Calculated properties

DD-PBE0 on HSE06 geometries predicts that the Mg_Si–B_C center in 4H-silicon carbide in P6_3mc, no. 186 (4H polytype, charge -2, spin 1/2, on the quasi-cubic site of C and the quasi-cubic site of Si, about C3v symmetry, nucleus: C with 4 Si at 1.89 to 1.91 Å, 5.23 Å from the atom with the most spin) has an isotropic ¹³C hyperfine coupling a of 8.60 MHz, an axial ¹³C hyperfine coupling b (A∥ = a + 2b) of 0.16 MHz and a net spin on the atom (in its Voronoi cell) of 0.002 electrons.

HSE06 ΔSCF on r2SCAN+rVV10 geometries gives a C atom (in C11H19O2; bonded to 3 H and C; one of 6 alike) of reacted 2,2,6,6-tetramethyl-3,5-heptanedione (enol) (split into C11H19O2 (on Hf) and H (on O)) on hydroxylated m-HfO2(-111) slab with 2.3 singly coordinated and 2.3 bridge-bonded OH groups per nm² of surface (at a coverage of 0.57/nm²) (remark: its lab check passed, but had no case like this; other products may be lower) a core-level C 1s binding energy (from the vacuum level of the adsorbate-free surface, calibrated to one measured line) of 289.95 eV.

ωB97M-V/C-PCM//B3LYP-D4 gives aqueous H2O2/F⁻ oxidation of the Si-Ge bond in a SiH2(OH)-GeH3 cluster representing SiGe (stepwise oxidation mechanism, with 3 additional explicit waters, etchant as a preformed complex at 1 M) (remark: this method missed its lab check) a Gibbs energy of the product complex relative to the separated reactants (25 °C) of -444.1 kJ/mol.

PBEsol ΔSCF on r2SCAN+rVV10 geometries gives a C atom (bonded to H, 2 C and Ru; one of 5 alike) of intact adsorbed Ru(EtCp)2 on (100)-oriented Si0.5Ge0.5 with a bare surface (tilted dimers, p(2×2) superstructure) (at a coverage of 0.82/nm²) (remark: not checked against measurements; one random arrangement of the alloy; partly dissociated, with a bond stretched by over 18%) a core-level C 1s binding-energy shift (relative to C bonded to H, 2 C and Ru in gaseous Ru(EtCp)2, a mean over 5 such atoms) of -0.08 eV.

r2SCAN-D4//ωB97X-D3(BJ) predicts that the gas-phase dissociative ionization e⁻ + SbCl2(OiPr) → SbCl(OiPr)⁺ + Cl + 2 e⁻ (remark: not checked against measurements) has a thermochemical threshold energy at 0 K of 10.98 eV.

HSE06 predicts that Y on Ge's site next to Y on Ge's site in α-quartz GeO2 in P3121 (charge -1, spin 1/2, about C1 symmetry, nucleus: O with 2 Ge at 1.74 to 1.75 Å, 2.65 Å from the atom with the most spin) (remark: this charge is never the stable one) has a principal ¹⁷O hyperfine value (smallest in size) of 4.30 MHz, a principal ¹⁷O hyperfine value (middle in size) of 4.51 MHz, a principal ¹⁷O hyperfine value (largest in size) of -14.1 MHz and a core-polarization part of the isotropic ¹⁷O hyperfine coupling of 4.83 MHz.

r2SCAN+rVV10 gives a (111)-oriented rock-salt MgO/CaO superlattice (alternating 2 and 2 cation layers, stress-free, space group R-3m) (remark: not checked against measurements) an effective coordination number of Ca of 6, a largest displacement of Ca from its ideal site of 0.13 Å and a largest displacement of O from its ideal site of 0.25 Å.

HSE06 ΔSCF predicts that a Si atom (bonded to 3 O at 1.68 to 1.71 Å and 1 Hf at 2.86 Å; 1.3 Å from the defect's centre; 0.6 Å into the amorphous SiO2 from the interface) at an O vacancy (charge -1; spin moment 1 μB; 0.6 Å into the amorphous SiO2 from the interface) in a stack of (001)-oriented monoclinic HfO2 on amorphous SiO2 (remark: atoms' shifts narrowly missed their lab check; one small model of the interface; the mean of any spin-split line; the frozen core made Si's shifts 12% too large in test molecules) has a core-level Si 2p binding-energy shift (relative to the same atom without the defect) of -1.79 eV.

RPBE//rev-vdW-DF2 predicts that the reaction SiH2I2* → SiH2I* + I* on Si-terminated NbSi2(10-12) precovered with 5.2 I per nm² (cell cross-section 1.53 nm^2) (remark: not checked against measurements; the surface itself rearranges; an adsorbed state may be short-lived) has a reaction energy (each species adsorbed separately) of -0.64 eV.

r2SCAN predicts that the Ge_Ga–Fe_Ga center in β-gallium(III) oxide in C2/m, no. 12 (lowest-energy configuration for each charge state) (remark: the supercell may bias an open shell's anisotropy; not checked against measurements) has a slope of the formation energy with tensile biaxial strain in the (001) plane (charge +1, Fermi level at the valence band top) of -16 meV/% and a slope of the formation energy with tensile strain under uniaxial stress along [100] (charge +1, Fermi level at the valence band top) of -6 meV/%.

r2SCAN gives one impact of a neutral 25 eV F atom on bare Si(100), with buckled dimers (p(2×2)) (incident along the normal, aimed at a point 0.1 Å from the highest Si atom, on a line that passes 0.10 Å from Si at the top and 1.82 Å from Si 1.4 Å below the top, slab at 0 K) (remark: not checked against measurements; the pseudopotentials make the closest collision's repulsion too low; the slab is thin for this impact; an atom too slow to escape was removed all the same; not converged with the k-mesh; one trajectory, not a mean) a lasting energy change (of the relaxed slab and whatever left it, at rest, over the untouched slab and the free projectile) of 5.65 eV.

r2SCAN+rVV10 gives P in Cmce (black-phosphorus-type structure, axes a < c < b, in shear on (010) along [101], other stresses relaxed) a strain normal to the plane (at 1.4% shear strain) of 0.0 %, a strain normal to the plane (at 3.5% shear strain) of 0.0 %, a strain normal to the plane (at 7% shear strain) of 0.2 %, a strain normal to the plane (at 10.5% shear strain) of 0.6 %, a strain normal to the plane (at 12.2% shear strain) of 0.8 % and a strain normal to the plane (at 14% shear strain) of 1.1 %.

r2SCAN predicts that Cu_Ga in zincblende gallium phosphide (spin-polarized, total moment 1 μB at charge state -1 and 0 μB at charge state -2) (remark: such barriers missed their lab check, and real ones can be far lower) has a Marcus capture barrier (hole capture at charge -2) of 0.75 eV.

optB88-vdW on rev-vdW-DF2 geometries predicts that an ordered monolayer of the amine C4H11N (R-NH2 → RNH2*, R = butyl) on bare Ni(111) (4.81 molecules per nm², 1 per cell) (remark: not checked against measurements) has a reaction energy per molecule (from the uncoated surface and the gas, negative if favourable) of -1.23 eV.

rev-vdW-DF2 predicts that Mo(CH2CHCHCH2)2(a) → Mo(CH2CHCHCH2)(CH2CHCHCH)(a) + H(a) on the Mo(110) facet has a net Bader charge on the adsorbate in the transition state of -2.36 e and a zero-point correction to the forward barrier of -0.15 eV.

r2SCAN predicts that interstitial hydrogen near the interface between amorphous La2O3 and the underlying amorphous SiO2 (depth of 4.2 Å in amorphous SiO2 from interface 1, 1 O neighbor(s) in charge state +1, 1 Si neighbor(s) in charge state -1, E_F = E_VBM of a-La2O3, referenced to molecular H2) (remark: one site in one model; not converged with the cell's size; its depth differs with its charge; not checked against measurements) has a formation energy (charge +1) of -1.36 eV.

transition-state theory with Eckart tunneling on ωB97M-V//ωB97X-D3(BJ) gives the gas-phase silylation Ir(Me-amd)(CO)2 + Si2H6 → Ir(SiH3)(CO)2 + SiH3N(C(CH3)(NCH3))(CH3) (Me-amd: N,N'-dimethylacetamidinate) (remark: not checked against measurements) a log10 of the reaction probability per collision (100 °C, high-pressure limit) of -11.7, a log10 of the reaction probability per collision (200 °C, high-pressure limit) of -10.5, a log10 of the reaction probability per collision (300 °C, high-pressure limit) of -9.7 and a log10 of the reaction probability per collision (400 °C, high-pressure limit) of -9.1.

CCSD(T)//ωB97X-D3(BJ) gives the gas-phase dissociative ionization e⁻ + Y(NH2)(OEt)2 → Y(OEt)2 + NH2⁺ + 2 e⁻ (remark: not checked against measurements) a thermochemical threshold energy at 0 K of 15.16 eV.

optB86b-vdW predicts that monolayer PtSe2 on a polar monolayer of CuBiP2S6 (√3×√3 on 1×1 cells, rotated by 30°, the polar layer strained to fit, as the polar layer's dipole switches from away from PtSe2 to toward it) (remark: not checked against measurements) has a change in the electrostatic potential step (vacuum above minus below) of 0.622 V and a change in the mean electrostatic potential at PtSe2's atoms relative to the polar layer's of 0.387 V.

HSE06 predicts that Au_Mo in α-molybdenum(VI) oxide has a zero phonon line (electron capture at charge +1) of 2.46 eV, a relaxation energy (electron capture at charge +1) of 0.84 eV, a mean phonon energy (electron capture at charge +1) of 77 meV, a lower bound on the Huang Rhys factor (electron capture at charge +1) of 10.9, a classical barrier to nonradiative capture (electron capture at charge +1) of 0.79 eV and an emission peak if radiative (electron capture at charge +1) of 1.62 eV.

LAK on r2SCAN geometries predicts that an O atom (bonded to 2 Ga and 1 Zn; 2.91 Å from the defect) at interstitial H (charge -1; as H on metal; nearest metals Zn at 1.7 Å, Zn at 1.7 Å, Zn at 3.2 Å, Ga at 3.3 Å and Ga at 3.3 Å) in amorphous Ga-Zn oxide (Ga:Zn = 1:1) (remark: such values missed their lab check; a learned potential made the glass; usually not the lowest form at this charge) has a quadrupole coupling C_Q of ¹⁷O of 5.74 MHz.

HSE06 gives a regular Si atom (as a self-trapping site) near the interface of HfO2/SiO2 on Si(001) (model 2) (1.9 Å into the amorphous SiO2 from interface 1, the upper (001) face of Si against SiO2, at a site bonded to 4 O) (remark: one site in one model; shallow levels aren't counted) a stable charge across the gap of Si of 0.00 e.

r2SCAN+rVV10 predicts that the etch step (*C)3CH + HF(g) → (*C)2CHF + *CH (HF breaking the C-C back bond) on 1 ML H on diamond(111), i.e. one H atom per top-layer C atom (supercell cross-section 0.88 nm²) (remark: its k-points omit Γ, so the gap may be too wide) has a highest occupied level of the slab (before the step, relative to vacuum) of -3.98 eV and a lowest unoccupied level of the slab (before the step, relative to vacuum) of -0.61 eV.

r2SCAN predicts that a Zn atom (bonded to 4 O; 2.55 Å from the defect) at an O vacancy with one H 3.4 Å away (charge -1; as H on metal; the missing O was bonded to 1 In, 1 Ga and 2 Zn; the metals nearest to the vacant site are In at 1.4 Å, In at 2.1 Å, In at 2.1 Å, Zn at 3.0 Å and Ga at 3.4 Å) in amorphous phase of In-Ga-Zn-O with 4:2:3 cation stoichiometry (remark: not checked against measurements; a learned potential made the glass; metals trap two of the electrons, and in HSE06 such forms are almost never as stable as charge +1; without the cell's charged background, about 0.2 eV higher per unit of positive charge; with the core hole its sign may differ) has an initial-state Zn 1s binding-energy shift (relative to its element's mean in the defect-free film) of 0.45 eV and an initial-state Zn 1s binding-energy shift (relative to the same atom without the defect) of 0.06 eV.

optB88-vdW//rev-vdW-DF2 gives Si3H8 on the Si-terminated (111) surface of NiSi2 precovered with 15.6 Ni/nm² (cell cross-section 1.15 nm^2) (remark: the same calculation in rev-vdW-DF2 missed its lab check on clean surfaces; an adsorbate has partly split; it may split as it lands; it binds differently on the clean surface) a change in adsorption energy from the clean surface (positive if weaker) of -2.23 eV.

harmonic transition-state theory on r2SCAN+rVV10//rev-vdW-DF2 predicts that the elementary step CH3CH2CH3* + * → CH3CH2CH2* + H* on NiAl(100) with Al termination (remark: the same calculation in rev-vdW-DF2 missed its lab check on barriers) has a log10 of the forward rate constant in s⁻¹ (200 °C) of 3.1, a log10 of the forward rate constant in s⁻¹ (300 °C) of 4.6, a log10 of the forward rate constant in s⁻¹ (400 °C) of 5.6, a log10 of the backward rate constant in s⁻¹ (300 °C, per site at unit coverages) of -1.2 and a log10 of the reaction probability per collision from the gas (300 °C) of -8.1.

LAK on r2SCAN geometries predicts that an O atom (of a hydroxyl; neighbours Ga at 1.92 Å (which has 5 O), Ga at 1.92 Å (5 O); H at 0.973 Å; 0.97 Å from the defect) at an O vacancy holding two H (charge +2; as one H on metal and a hydroxyl; the missing O was bonded to 2 Ga and 1 Zn; nearest metals Ga at 1.8 Å, Ga at 1.9 Å, Zn at 2.6 Å, Ga at 2.9 Å and Ga at 3.7 Å) in amorphous phase of In-Ga-Zn-O with 1:4:1 cation stoichiometry (remark: such values missed their lab check; a learned potential made the glass) has a quadrupole coupling C_Q of ¹⁷O of 6.87 MHz and a field-gradient asymmetry η of 0.65.

PBE0-D3(BJ) on r2SCAN+rVV10 geometries predicts that the reaction Si-H + NH3 → Si-NH2 + H2 of one molecule with one Si-H bond in silicon-rich amorphous SiN:H containing 13 at.% hydrogen (modeled as Si52N56H16) (at one 1.48 Å bond picked as typical, with the attacked Si bonded to H at 1.48, N at 1.75, N at 1.77 and Si at 2.41 Å, and the leaving H to 1 Si) (remark: not checked against measurements; the glass is a bond-switching model; other bonds change too) has an energy of the molecule beside the bond before it reacts (relative to the free gas and the empty glass) of -0.72 eV.

r2SCAN predicts that N at the Σ3 (111)[1-10] symmetric tilt grain boundary (coherent twin) in fcc Ir (interstitial, 5.21 solute atoms per nm²) has a shortest N-Ir distance of 1.92 Å, a Bader charge of the N solute of -0.92 e and an expansion normal to the boundary, relative to the clean one of 0.37 Å.

RPBE on rescaled PBEsol geometries predicts that the (30-32) face of hexagonal cobalt in P6_3/mmc, no. 194 (vicinal, unreconstructed, terrace plane: (10-11), terrace termination: short d_12, edge termination: lowest PBEsol energy, min. CN: 8 (Co)) (remark: not checked against measurements) has a surface energy of 2.15 J/m². Measurements on Co (Fm-3m) find a mean surface energy of 1.95 J/m² (solid-vapour, near melting point).

r2SCAN predicts that a Ga atom (bonded to 4 O at 1.82 to 1.94 Å) in amorphous In-Ga-O with In:Ga = 1:1 (quenched structure 8, no defects) (remark: such values missed their lab check; a learned potential made the glass) has a quadrupole coupling C_Q of ⁷¹Ga of -15.0 MHz and a field-gradient asymmetry η of 0.76.

PBEsol gives Al/Al(111), single adatom at a B-type step with alternating Al and Ni edge atoms (remark: the same calculation in r2SCAN+rVV10 missed its lab check on barriers; a lower route may have been missed; the adatom is metastable, as it's lower once it enters or rearranges the surface; probably depends on the cell's size; the clean slab's structure differs between functionals; the added element's arrangement is assumed) a barrier for descending the step by a hop, from its upper edge of 0.045 eV and a barrier for descending the step by exchange, from its upper edge of 0.030 eV.